Simulation summary

* Sc$_{2}$InAlN$_{4}$ (Cm), at 10 GPa: PBEsol0 calculated VBM–CBM gap 3.1 eV